Computed values

According to mBEEF, In4SiS4 (space group Cc, monoclinic) has a calculated direct band gap of 0.874 eV.